Relaxed structures from a DFT study of interstitial F at the Si core of the basal 90° Shockley partial in SiC (P63mc)

They can include metastable forms and reference structures, such as a clean host or a free molecule. Learned potentials proposed many of the starting structures, and made any amorphous part.

The defect in the dipole's cell (C448FSi448, net moment 1 μB), relaxed in r2SCAN:
897
Lattice="19.5527 -20.1928 -1.5565 17.7566 20.1928 1.5522 0 0 12.3107" pbc="T T T"
Si 8.973 -2.387 -0.185
C 8.889 -5.505 -0.064
C 17.585 -17.965 -0.019
Si 19.375 -17.342 -0.013
C 19.459 -15.449 -0.013
Si 15.943 -14.794 -0.015
Si 21.247 -14.824 -0.013
C 15.973 -12.904 -0.014
C 21.286 -12.921 -0.014
Si 14.209 -12.273 -0.015
Si 19.515 -12.287 -0.013
Si 24.855 -12.311 -0.02
C 14.206 -10.4 -0.015
C 19.522 -10.395 -0.011
C 24.867 -10.4 -0.014
Si 12.431 -9.789 -0.016
Si 17.744 -9.764 -0.012
Si 23.085 -9.756 -0.011
Si 28.435 -9.764 -0.015
C 12.412 -7.916 -0.02
C 17.72 -7.872 -0.01
C 23.076 -7.846 -0.008
C 28.446 -7.838 -0.007
Si 8.883 -7.354 -0.036
Si 14.171 -7.282 -0.012
Si 19.489 -7.241 -0.008
Si 24.859 -7.2 -0.006
Si 30.237 -7.208 -0.017
C 14.129 -5.405 -0.008
C 19.433 -5.352 -0.004
C 24.829 -5.289 0.002
C 30.264 -5.29 -0.022
Si 10.644 -4.888 -0.019
Si 5.409 -4.814 -0.022
Si 15.873 -4.748 -0.004
Si 21.198 -4.708 -0.003
Si 32.084 -4.69 -0.014
Si 26.62 -4.622 0.029
C 10.651 -3.057 -0.008
C 5.492 -2.927 -0.02
C 15.77 -2.857 0.005
C 21.074 -2.814 0.002
C 32.168 -2.784 -0.02
Si 13.985 -2.254 0.005
Si 3.792 -2.239 0.009
Si 19.255 -2.198 0.004
Si 24.633 -2.119 0.021
Si 30.378 -2.11 -0.035
C 13.779 -0.366 0.03
C 19.03 -0.313 0.015
C 36.015 -0.304 -0.01
C 26.561 -2.684 0.089
C 4.057 -0.347 0.069
Si 5.933 0.242 0.121
Si 11.987 0.228 0.072
Si 27.16 0.533 0.342
Si 9.404 0.204 1.202
C 8.072 -3.029 1.362
Si 25.075 0.531 1.411
C 8.967 2.095 1.413
C 20.236 -17.98 1.53
C 22.123 -15.466 1.527
C 16.811 -15.431 1.523
Si 23.922 -14.851 1.521
Si 18.589 -14.807 1.524
C 13.329 -12.88 1.525
C 18.626 -12.911 1.525
C 23.955 -12.94 1.521
Si 16.86 -12.279 1.524
Si 22.181 -12.295 1.525
C 11.551 -10.409 1.523
C 16.861 -10.397 1.525
C 22.192 -10.395 1.527
C 27.541 -10.412 1.522
Si 9.774 -9.807 1.522
Si 15.086 -9.774 1.525
Si 20.41 -9.761 1.528
Si 25.762 -9.756 1.525
C 9.765 -7.943 1.51
C 15.063 -7.892 1.525
C 20.391 -7.862 1.531
C 25.764 -7.834 1.531
Si 11.529 -7.325 1.525
Si 16.824 -7.256 1.529
Si 22.168 -7.226 1.532
Si 27.552 -7.191 1.534
C 6.257 -5.458 1.515
C 11.508 -5.464 1.529
C 16.77 -5.371 1.534
C 22.118 -5.332 1.536
C 27.559 -5.271 1.545
Si 8.03 -4.878 1.457
Si 13.241 -4.787 1.53
Si 18.524 -4.727 1.536
Si 23.892 -4.677 1.538
Si 29.387 -4.658 1.53
C 2.891 -2.872 1.54
C 13.165 -2.896 1.543
C 18.405 -2.834 1.542
C 23.771 -2.782 1.546
C 29.457 -2.76 1.528
Si 6.373 -2.359 1.525
Si 11.394 -2.311 1.527
Si 16.604 -2.217 1.547
Si 21.932 -2.177 1.542
Si 33.121 -2.174 1.522
C 1.348 -0.318 1.548
C 21.681 -0.293 1.546
C 33.365 -0.28 1.493
Si 35.167 0.336 1.519
Si 29.932 0.395 1.508
C 3.356 2.193 1.549
C 19.721 2.221 1.547
C 30.088 2.289 1.547
Si 5.184 2.796 1.543
Si 10.751 2.757 1.516
Si 16.149 2.822 1.55
Si 21.466 2.865 1.545
Si 31.864 2.895 1.536
C 5.25 4.697 1.535
C 10.688 4.659 1.531
C 16.066 4.713 1.545
C 21.395 4.75 1.548
C 31.925 4.781 1.537
Si 7.058 5.307 1.508
Si 12.469 5.316 1.54
Si 17.836 5.356 1.545
Si 28.428 5.459 1.541
C 7.079 7.228 1.526
C 12.444 7.226 1.541
C 17.798 7.251 1.544
C 23.119 7.282 1.546
C 28.428 7.323 1.538
Si 10.656 7.853 1.538
Si 16.013 7.87 1.544
Si 21.342 7.887 1.545
Si 26.652 7.917 1.543
C 10.66 9.77 1.541
C 16.008 9.765 1.544
C 21.329 9.765 1.542
C 26.645 9.776 1.536
Si 14.23 10.402 1.543
Si 19.559 10.396 1.543
Si 24.868 10.381 1.539
C 24.866 12.249 1.534
C 14.253 12.309 1.545
C 19.573 12.286 1.544
Si 16.042 12.929 1.545
Si 21.348 12.898 1.541
C 16.098 14.824 1.547
C 21.39 14.779 1.542
Si 17.894 15.449 1.548
Si 16.26 17.994 1.549
Si 27.661 -2.097 1.597
C 11.152 -0.422 1.593
C 16.379 -0.331 1.566
Si 3.155 0.302 1.565
Si 14.562 0.285 1.587
Si 19.881 0.328 1.55
C 14.378 2.178 1.553
C 24.913 2.385 1.552
Si 26.665 2.99 1.589
C 26.667 4.846 1.566
Si 23.146 5.404 1.551
C 18.008 17.345 1.553
C 28.159 -0.239 1.707
C 6.745 -0.524 1.758
C 8.277 -0.528 2.471
Si 8.807 -2.359 2.906
Si 8.883 -7.341 3.045
C 8.878 -5.481 3.02
Si 10.617 -4.832 3.049
C 24.411 -0.234 3.016
C 30.823 -0.248 3.002
Si 32.569 0.362 3.044
Si 7.942 2.719 2.971
C 7.955 4.641 3.026
C 17.581 -17.963 3.06
Si 19.372 -17.34 3.065
C 19.457 -15.447 3.064
Si 15.957 -14.778 3.062
Si 21.245 -14.822 3.064
C 15.981 -12.894 3.064
C 21.285 -12.92 3.064
Si 14.213 -12.272 3.064
Si 19.514 -12.287 3.065
Si 24.857 -12.312 3.058
C 14.209 -10.401 3.064
C 19.521 -10.395 3.067
C 24.868 -10.401 3.064
Si 12.433 -9.793 3.062
Si 17.743 -9.765 3.066
Si 23.086 -9.757 3.066
Si 28.435 -9.764 3.063
C 12.418 -7.926 3.059
C 17.72 -7.873 3.068
C 23.077 -7.846 3.07
C 28.446 -7.837 3.071
Si 14.173 -7.283 3.063
Si 19.489 -7.242 3.07
Si 24.86 -7.202 3.07
Si 30.237 -7.208 3.074
C 14.131 -5.406 3.065
C 19.433 -5.353 3.074
C 24.833 -5.292 3.072
C 30.267 -5.291 3.081
Si 5.41 -4.819 3.064
Si 15.872 -4.746 3.073
Si 21.198 -4.709 3.075
Si 32.091 -4.697 3.072
Si 26.625 -4.627 3.073
C 5.497 -2.942 3.072
C 10.574 -2.937 3.057
C 15.765 -2.854 3.082
C 21.074 -2.817 3.078
C 32.187 -2.801 3.074
C 26.574 -2.69 3.07
Si 3.787 -2.249 3.079
Si 13.976 -2.248 3.088
Si 19.257 -2.2 3.08
Si 24.681 -2.12 3.051
Si 30.416 -2.113 3.064
C 3.974 -0.351 3.108
C 13.692 -0.366 3.143
C 19.036 -0.316 3.081
C 36.007 -0.302 3.07
Si 5.767 0.24 3.145
Si 0.509 0.321 3.09
Si 17.238 0.311 3.091
Si 22.551 0.359 3.058
C 6.07 2.13 3.066
C 11.66 2.12 3.087
C 17.067 2.205 3.086
C 22.356 2.247 3.087
C 32.718 2.257 3.067
C 27.534 2.378 3.132
Si 2.491 2.83 3.091
Si 13.45 2.783 3.092
Si 18.822 2.844 3.084
Si 24.073 2.93 3.101
Si 34.492 2.872 3.07
Si 29.285 3.003 3.08
C 13.376 4.681 3.082
C 18.74 4.731 3.084
C 24.033 4.801 3.1
C 29.305 4.854 3.075
Si 9.759 5.279 3.065
Si 15.155 5.336 3.084
Si 20.5 5.374 3.085
Si 25.783 5.45 3.098
Si 31.076 5.44 3.076
C 9.759 7.207 3.075
C 15.122 7.239 3.083
C 20.463 7.262 3.083
C 25.771 7.314 3.085
Si 7.979 7.861 3.069
Si 13.333 7.86 3.082
Si 18.683 7.878 3.083
Si 23.994 7.902 3.085
Si 29.313 7.922 3.077
C 13.334 9.767 3.083
C 18.673 9.765 3.082
C 23.983 9.768 3.079
Si 11.555 10.418 3.081
Si 16.899 10.399 3.082
Si 22.212 10.389 3.08
C 11.572 12.342 3.084
C 16.92 12.297 3.083
C 22.217 12.269 3.079
Si 18.701 12.917 3.083
Si 23.991 12.867 3.073
Si 13.369 12.951 3.083
C 18.755 14.807 3.085
C 13.415 14.851 3.083
Si 20.54 15.426 3.083
Si 15.225 15.467 3.085
C 15.332 17.366 3.086
Si 18.914 17.979 3.092
Si 11.816 0.219 3.189
Si 27.882 0.562 3.408
Si 8.339 0.213 4.293
C 8.057 -3.008 4.496
Si 29.981 0.546 4.462
C 8.795 2.081 4.503
C 20.235 -17.978 4.604
C 22.122 -15.464 4.602
C 16.811 -15.431 4.602
Si 18.589 -14.808 4.604
Si 23.921 -14.849 4.596
C 13.329 -12.88 4.603
C 18.626 -12.912 4.604
C 23.955 -12.939 4.597
Si 16.861 -12.278 4.604
Si 22.181 -12.295 4.602
C 11.551 -10.409 4.602
C 16.862 -10.395 4.606
C 22.192 -10.395 4.605
C 27.54 -10.412 4.599
Si 9.774 -9.809 4.597
Si 15.086 -9.772 4.604
Si 20.411 -9.76 4.606
Si 25.762 -9.755 4.603
C 9.766 -7.946 4.583
C 15.062 -7.889 4.604
C 20.393 -7.86 4.608
C 25.762 -7.833 4.609
Si 11.528 -7.323 4.589
Si 16.824 -7.255 4.607
Si 22.17 -7.223 4.609
Si 27.549 -7.186 4.609
C 6.258 -5.464 4.596
C 11.506 -5.459 4.582
C 16.77 -5.371 4.611
C 22.124 -5.326 4.612
C 27.542 -5.261 4.616
Si 8.021 -4.869 4.556
Si 13.247 -4.798 4.604
Si 18.524 -4.726 4.613
Si 23.904 -4.672 4.61
Si 29.343 -4.611 4.606
C 2.893 -2.867 4.62
C 13.179 -2.918 4.615
C 18.406 -2.834 4.618
C 23.804 -2.769 4.602
C 29.345 -2.632 4.599
Si 11.413 -2.364 4.627
Si 6.377 -2.3 4.608
Si 16.607 -2.217 4.621
Si 21.946 -2.176 4.609
Si 33.133 -2.174 4.604
C 1.363 -0.318 4.638
C 16.396 -0.331 4.627
C 21.685 -0.294 4.586
C 33.37 -0.281 4.596
Si 14.589 0.287 4.643
Si 19.883 0.327 4.608
Si 35.167 0.338 4.611
Si 25.124 0.398 4.616
C 3.37 2.188 4.633
C 14.394 2.18 4.625
C 19.719 2.22 4.622
C 24.971 2.291 4.631
C 30.154 2.397 4.606
Si 10.682 2.684 4.599
Si 5.204 2.782 4.627
Si 16.157 2.825 4.624
Si 21.461 2.866 4.622
Si 31.904 2.941 4.607
Si 26.677 2.995 4.648
C 10.655 4.619 4.611
C 5.258 4.687 4.615
C 16.07 4.714 4.622
C 21.394 4.751 4.624
C 26.667 4.847 4.637
C 31.948 4.813 4.613
Si 7.065 5.294 4.588
Si 12.452 5.296 4.617
Si 17.839 5.357 4.622
Si 23.143 5.409 4.63
Si 28.433 5.457 4.622
C 7.081 7.221 4.604
C 12.436 7.215 4.618
C 17.799 7.252 4.621
C 23.117 7.285 4.625
C 28.429 7.322 4.618
Si 10.653 7.854 4.615
Si 16.014 7.871 4.621
Si 21.341 7.888 4.622
Si 26.653 7.915 4.623
C 10.66 9.771 4.618
C 16.008 9.765 4.621
C 21.329 9.765 4.62
C 26.644 9.774 4.614
Si 14.231 10.404 4.621
Si 19.558 10.395 4.621
Si 24.869 10.383 4.616
C 14.253 12.311 4.622
C 19.572 12.285 4.622
C 24.867 12.253 4.611
Si 16.042 12.93 4.622
Si 21.347 12.897 4.619
C 16.098 14.825 4.624
C 21.39 14.777 4.621
Si 17.894 15.45 4.625
C 18.007 17.349 4.63
Si 16.257 17.994 4.626
Si 27.391 -2.086 4.663
C 6.594 -0.404 4.687
Si 3.182 0.297 4.665
C 11.021 -0.535 4.837
C 26.9 -0.239 4.764
C 9.48 -0.556 5.514
Si 8.973 -2.387 5.971
C 17.585 -17.964 6.137
Si 19.376 -17.341 6.143
C 19.459 -15.448 6.143
Si 15.948 -14.789 6.141
Si 21.247 -14.823 6.143
C 15.975 -12.9 6.142
C 21.286 -12.921 6.142
Si 14.211 -12.27 6.142
Si 19.515 -12.287 6.143
Si 24.855 -12.31 6.136
C 14.207 -10.398 6.142
C 19.522 -10.395 6.144
C 24.866 -10.399 6.142
Si 12.431 -9.789 6.14
Si 17.744 -9.764 6.144
Si 23.085 -9.756 6.144
Si 28.435 -9.763 6.139
C 12.412 -7.916 6.136
C 17.721 -7.871 6.146
C 23.076 -7.846 6.148
C 28.445 -7.836 6.146
Si 8.883 -7.354 6.12
Si 14.171 -7.282 6.143
Si 19.49 -7.24 6.148
Si 24.859 -7.2 6.149
Si 30.236 -7.207 6.138
C 8.889 -5.505 6.092
C 14.129 -5.405 6.148
C 30.264 -5.289 6.134
Si 10.644 -4.887 6.136
Si 5.409 -4.814 6.133
Si 32.084 -4.689 6.142
C 10.651 -3.057 6.147
C 5.491 -2.928 6.136
C 32.169 -2.782 6.134
Si 30.381 -2.106 6.124
C 36.016 -0.303 6.145
C 24.226 -0.25 6.104
C 30.666 -0.211 6.064
Si 22.47 0.357 6.133
Si 32.512 0.374 6.113
C 11.687 2.121 6.143
C 32.709 2.261 6.147
Si 7.953 2.722 6.09
C 7.959 4.644 6.125
Si 9.759 5.282 6.145
Si 7.979 7.862 6.146
C 19.435 -5.35 6.151
C 24.83 -5.29 6.154
Si 15.873 -4.748 6.151
Si 21.201 -4.706 6.151
Si 26.629 -4.637 6.174
C 15.77 -2.857 6.16
C 21.081 -2.81 6.151
C 26.582 -2.734 6.212
Si 13.986 -2.254 6.161
Si 3.791 -2.239 6.165
Si 19.261 -2.198 6.155
Si 24.649 -2.131 6.165
C 13.78 -0.366 6.185
C 4.056 -0.347 6.225
C 19.042 -0.312 6.155
Si 11.987 0.228 6.227
Si 0.503 0.323 6.164
Si 17.232 0.311 6.168
C 6.1 2.139 6.183
C 17.063 2.204 6.165
C 22.346 2.25 6.16
C 27.55 2.409 6.188
Si 2.488 2.834 6.165
Si 13.462 2.795 6.155
Si 18.82 2.841 6.162
Si 24.078 2.915 6.157
Si 34.49 2.871 6.152
Si 29.305 2.981 6.158
C 13.381 4.688 6.157
C 18.739 4.729 6.161
C 24.035 4.787 6.165
C 29.308 4.842 6.16
Si 15.159 5.339 6.158
Si 20.499 5.373 6.162
Si 25.786 5.44 6.176
Si 31.077 5.438 6.154
C 9.76 7.21 6.152
C 15.124 7.24 6.159
C 20.463 7.261 6.161
C 25.771 7.306 6.164
Si 13.335 7.859 6.156
Si 18.683 7.878 6.161
Si 23.995 7.9 6.162
Si 29.314 7.922 6.156
C 13.335 9.765 6.158
C 18.673 9.765 6.16
C 23.985 9.767 6.156
Si 11.556 10.414 6.158
Si 16.899 10.399 6.16
Si 22.212 10.388 6.158
C 11.576 12.331 6.162
C 16.92 12.297 6.161
C 22.218 12.268 6.157
Si 13.371 12.948 6.163
Si 18.701 12.918 6.161
Si 23.992 12.864 6.152
C 13.42 14.848 6.165
C 18.755 14.808 6.163
Si 20.541 15.429 6.162
Si 15.227 15.466 6.164
C 15.339 17.364 6.166
Si 18.916 17.979 6.173
Si 5.933 0.242 6.277
Si 27.337 0.607 6.379
Si 9.404 0.204 7.357
C 8.072 -3.029 7.518
Si 8.029 -4.878 7.612
C 33.367 -0.279 7.649
C 8.967 2.095 7.568
C 20.236 -17.98 7.685
C 22.123 -15.466 7.683
C 16.812 -15.43 7.679
Si 23.922 -14.851 7.676
Si 18.589 -14.807 7.68
C 13.329 -12.879 7.68
C 18.626 -12.911 7.681
C 23.955 -12.94 7.676
Si 16.861 -12.279 7.681
Si 22.181 -12.295 7.68
C 11.55 -10.41 7.679
C 16.862 -10.396 7.682
C 22.192 -10.395 7.683
C 27.541 -10.41 7.678
Si 9.774 -9.808 7.677
Si 15.086 -9.774 7.681
Si 20.41 -9.761 7.684
Si 25.762 -9.755 7.681
C 9.765 -7.944 7.665
C 15.063 -7.892 7.681
C 20.392 -7.861 7.686
C 25.763 -7.834 7.687
Si 11.529 -7.325 7.68
Si 16.825 -7.255 7.685
Si 22.168 -7.225 7.687
Si 27.552 -7.191 7.69
C 6.257 -5.458 7.67
C 11.508 -5.464 7.684
C 16.771 -5.37 7.689
C 22.119 -5.33 7.691
C 27.561 -5.277 7.701
Si 13.241 -4.787 7.686
Si 18.526 -4.725 7.69
Si 23.895 -4.674 7.694
Si 29.385 -4.654 7.687
C 2.891 -2.872 7.695
C 13.165 -2.896 7.699
C 18.408 -2.832 7.694
C 23.771 -2.777 7.697
C 29.459 -2.754 7.684
Si 6.373 -2.359 7.681
Si 11.394 -2.311 7.682
Si 16.606 -2.216 7.7
Si 21.933 -2.172 7.695
Si 33.121 -2.172 7.678
Si 27.656 -2.085 7.745
C 11.152 -0.421 7.748
C 1.348 -0.317 7.703
C 16.383 -0.331 7.717
C 21.668 -0.287 7.693
Si 3.155 0.302 7.721
Si 14.564 0.285 7.74
Si 19.875 0.328 7.698
Si 35.168 0.337 7.675
Si 29.963 0.423 7.659
Si 24.924 0.47 7.65
C 3.356 2.194 7.704
C 14.378 2.178 7.707
C 19.717 2.222 7.701
C 24.939 2.328 7.717
C 30.103 2.311 7.699
Si 5.184 2.796 7.699
Si 10.751 2.757 7.671
Si 16.149 2.822 7.703
Si 21.46 2.87 7.701
Si 31.875 2.906 7.691
Si 26.681 2.973 7.748
C 5.25 4.697 7.69
C 10.688 4.659 7.686
C 16.066 4.713 7.699
C 21.393 4.752 7.701
C 26.668 4.833 7.72
C 31.932 4.789 7.693
Si 7.058 5.307 7.664
Si 12.469 5.316 7.696
Si 17.836 5.356 7.7
Si 23.147 5.398 7.706
Si 28.43 5.459 7.698
C 7.079 7.229 7.682
C 12.444 7.226 7.696
C 17.798 7.251 7.699
C 23.12 7.277 7.701
C 28.427 7.322 7.694
Si 10.655 7.854 7.693
Si 16.013 7.87 7.699
Si 21.342 7.885 7.699
Si 26.652 7.915 7.7
C 10.66 9.771 7.697
C 16.008 9.765 7.699
C 21.33 9.763 7.697
C 26.645 9.775 7.692
Si 14.23 10.402 7.699
Si 19.559 10.395 7.698
Si 24.868 10.381 7.694
C 24.866 12.249 7.689
C 14.253 12.309 7.701
C 19.573 12.286 7.699
Si 16.042 12.929 7.701
Si 21.348 12.897 7.697
C 16.098 14.824 7.703
C 21.39 14.779 7.697
Si 17.894 15.449 7.703
C 18.008 17.346 7.708
Si 16.26 17.994 7.704
F 25.961 -0.851 7.79
C 28.198 -0.189 7.824
C 6.745 -0.524 7.913
C 8.277 -0.528 8.627
Si 8.807 -2.358 9.061
Si 7.942 2.719 9.127
C 17.58 -17.964 9.217
Si 19.371 -17.341 9.222
C 19.456 -15.448 9.22
Si 15.954 -14.78 9.219
Si 21.245 -14.822 9.22
C 15.98 -12.896 9.22
C 21.284 -12.92 9.219
Si 14.211 -12.275 9.221
Si 19.514 -12.287 9.221
Si 24.857 -12.312 9.213
C 14.208 -10.403 9.22
C 19.521 -10.395 9.222
C 24.868 -10.4 9.219
Si 12.433 -9.794 9.218
Si 17.743 -9.765 9.222
Si 23.086 -9.757 9.222
Si 28.434 -9.762 9.22
C 12.418 -7.926 9.214
C 17.72 -7.873 9.224
C 23.076 -7.847 9.225
C 28.444 -7.835 9.23
Si 8.883 -7.341 9.2
Si 14.173 -7.283 9.218
Si 19.489 -7.241 9.225
Si 24.859 -7.201 9.226
Si 30.236 -7.206 9.23
C 8.878 -5.481 9.175
C 14.132 -5.406 9.221
C 19.433 -5.351 9.229
C 24.831 -5.293 9.231
C 30.265 -5.289 9.238
Si 5.41 -4.819 9.219
Si 10.617 -4.832 9.205
Si 15.873 -4.746 9.228
Si 21.198 -4.707 9.23
Si 32.089 -4.696 9.228
Si 26.628 -4.634 9.24
C 5.497 -2.942 9.227
C 10.574 -2.937 9.212
C 15.767 -2.852 9.236
C 21.074 -2.814 9.233
C 32.186 -2.8 9.23
Si 3.787 -2.249 9.234
Si 13.977 -2.247 9.243
Si 19.257 -2.197 9.235
Si 24.651 -2.116 9.229
Si 30.413 -2.111 9.218
C 19.031 -0.313 9.235
C 36.006 -0.302 9.226
C 24.232 -0.217 9.249
C 30.825 -0.243 9.159
Si 0.508 0.321 9.246
Si 17.235 0.311 9.245
Si 32.571 0.364 9.2
C 6.07 2.13 9.222
C 11.66 2.12 9.242
C 17.064 2.205 9.24
C 22.337 2.257 9.245
C 32.718 2.259 9.225
Si 2.491 2.83 9.246
Si 13.45 2.783 9.246
Si 18.818 2.844 9.239
Si 34.493 2.873 9.228
Si 29.29 3.005 9.24
C 7.955 4.641 9.181
C 13.376 4.681 9.237
C 18.738 4.731 9.238
C 29.306 4.855 9.232
Si 9.759 5.279 9.22
Si 15.156 5.336 9.239
Si 20.498 5.375 9.24
Si 31.077 5.441 9.232
C 9.759 7.207 9.23
C 15.122 7.239 9.238
C 20.462 7.262 9.238
C 25.771 7.305 9.241
Si 7.979 7.862 9.225
Si 13.333 7.861 9.237
Si 18.683 7.878 9.238
Si 23.995 7.9 9.239
Si 29.312 7.92 9.234
C 13.333 9.767 9.238
C 18.673 9.765 9.237
C 23.984 9.767 9.234
Si 11.554 10.419 9.236
Si 16.899 10.399 9.238
Si 22.212 10.388 9.236
C 11.57 12.343 9.24
C 16.92 12.297 9.239
C 22.218 12.268 9.235
Si 18.701 12.917 9.239
Si 23.991 12.867 9.228
Si 13.368 12.951 9.238
C 18.755 14.807 9.241
C 13.414 14.852 9.239
Si 20.54 15.426 9.239
Si 15.224 15.467 9.241
C 15.332 17.366 9.241
Si 18.914 17.979 9.248
C 26.579 -2.732 9.254
C 3.974 -0.351 9.263
C 13.694 -0.366 9.297
Si 5.767 0.24 9.3
Si 11.817 0.219 9.343
Si 22.463 0.367 9.254
C 27.541 2.38 9.295
Si 24.07 2.914 9.266
C 24.033 4.788 9.251
Si 25.785 5.438 9.256
Si 27.884 0.566 9.572
Si 8.339 0.213 10.448
Si 29.973 0.538 10.618
C 9.766 -7.946 10.738
Si 11.528 -7.323 10.744
C 11.507 -5.458 10.737
Si 8.021 -4.869 10.711
C 8.057 -3.008 10.651
C 8.796 2.081 10.658
Si 7.065 5.294 10.743
C 20.235 -17.978 10.759
C 22.122 -15.464 10.757
C 16.808 -15.434 10.758
Si 18.588 -14.809 10.76
Si 23.922 -14.849 10.751
C 13.325 -12.888 10.759
C 18.625 -12.912 10.76
C 23.955 -12.939 10.752
Si 16.86 -12.28 10.76
Si 22.18 -12.295 10.757
C 11.551 -10.41 10.756
C 16.861 -10.396 10.761
C 22.192 -10.395 10.76
C 27.54 -10.412 10.755
Si 9.774 -9.809 10.751
Si 15.086 -9.773 10.759
Si 20.41 -9.761 10.761
Si 25.762 -9.755 10.759
C 15.062 -7.89 10.759
C 20.392 -7.861 10.764
C 25.762 -7.833 10.765
Si 16.824 -7.255 10.762
Si 22.169 -7.224 10.765
Si 27.548 -7.185 10.772
C 6.258 -5.464 10.752
C 16.77 -5.37 10.767
C 22.121 -5.328 10.769
C 27.54 -5.259 10.786
Si 13.247 -4.798 10.76
Si 18.524 -4.726 10.769
Si 23.899 -4.674 10.77
Si 29.34 -4.608 10.763
C 2.893 -2.867 10.775
C 13.18 -2.918 10.77
C 18.406 -2.833 10.774
C 23.789 -2.776 10.775
C 29.341 -2.63 10.758
Si 11.413 -2.364 10.782
Si 6.377 -2.3 10.763
Si 16.607 -2.216 10.776
Si 21.931 -2.173 10.773
Si 33.131 -2.174 10.76
Si 27.373 -2.075 10.819
C 6.594 -0.404 10.842
C 1.363 -0.318 10.793
C 16.396 -0.33 10.784
C 21.632 -0.296 10.774
C 33.366 -0.281 10.755
Si 3.182 0.297 10.82
Si 14.589 0.287 10.799
Si 19.856 0.327 10.779
Si 35.165 0.338 10.768
Si 25.071 0.389 10.77
C 3.37 2.188 10.788
C 14.394 2.18 10.781
C 19.709 2.222 10.779
C 24.958 2.288 10.795
C 30.147 2.39 10.768
Si 10.682 2.684 10.755
Si 5.204 2.782 10.782
Si 16.157 2.825 10.78
Si 21.451 2.871 10.781
Si 31.898 2.937 10.766
Si 26.672 2.971 10.822
C 10.655 4.619 10.766
C 5.258 4.687 10.77
C 16.07 4.714 10.777
C 21.389 4.754 10.78
C 26.665 4.832 10.798
C 31.945 4.81 10.769
Si 12.452 5.296 10.773
Si 17.838 5.357 10.778
Si 23.14 5.411 10.781
Si 28.429 5.448 10.781
C 7.082 7.221 10.759
C 12.436 7.215 10.774
C 17.799 7.252 10.777
C 23.116 7.286 10.777
C 28.428 7.316 10.775
Si 10.653 7.854 10.77
Si 16.014 7.871 10.776
Si 21.34 7.888 10.777
Si 26.652 7.912 10.778
C 10.659 9.771 10.774
C 16.008 9.765 10.776
C 21.328 9.765 10.775
C 26.644 9.772 10.769
Si 14.231 10.405 10.776
Si 19.558 10.395 10.776
Si 24.869 10.383 10.771
C 14.253 12.312 10.777
C 19.572 12.285 10.777
C 24.868 12.253 10.766
Si 16.042 12.93 10.777
Si 21.347 12.896 10.775
C 16.098 14.825 10.779
C 21.39 14.777 10.776
Si 17.894 15.45 10.78
C 18.007 17.349 10.785
Si 16.257 17.995 10.782
C 26.866 -0.234 10.912
C 11.022 -0.535 10.992
C 9.481 -0.555 11.669
C 30.65 -0.217 12.223
Si 7.953 2.722 12.246
C 24.216 -0.263 12.282
Si 0.503 0.322 12.319
Si 17.226 0.311 12.331
Si 22.469 0.349 12.3
Si 32.503 0.371 12.272
C 6.1 2.139 12.338
C 11.687 2.121 12.298
C 17.061 2.204 12.323
C 22.341 2.247 12.312
C 32.704 2.257 12.304
Si 2.488 2.833 12.32
Si 13.462 2.795 12.31
Si 18.818 2.842 12.321
Si 24.063 2.934 12.314
Si 29.271 2.946 12.321
Si 34.487 2.868 12.309
C 7.959 4.644 12.281
C 13.381 4.688 12.312
C 18.738 4.73 12.318
C 24.028 4.802 12.314
C 29.296 4.819 12.317
Si 9.759 5.282 12.3
Si 15.159 5.339 12.314
Si 20.498 5.374 12.319
Si 25.783 5.442 12.33
Si 31.067 5.426 12.31
C 9.76 7.21 12.308
C 15.124 7.24 12.314
C 20.463 7.262 12.317
C 25.77 7.308 12.318
Si 7.979 7.862 12.302
Si 13.335 7.859 12.312
Si 18.683 7.878 12.316
Si 23.994 7.901 12.316
Si 29.312 7.921 12.311
C 13.335 9.765 12.313
C 18.673 9.765 12.315
C 23.984 9.767 12.311
Si 11.556 10.414 12.314
Si 16.899 10.399 12.315
Si 22.212 10.389 12.313
C 11.577 12.331 12.317
C 16.92 12.298 12.316
C 22.218 12.268 12.312
Si 13.371 12.948 12.318
Si 18.701 12.918 12.316
Si 23.992 12.864 12.307
C 13.42 14.848 12.32
C 18.755 14.808 12.318
Si 20.541 15.429 12.317
Si 15.227 15.466 12.319
C 15.338 17.364 12.322
Si 18.916 17.979 12.328
C 27.517 2.351 12.369
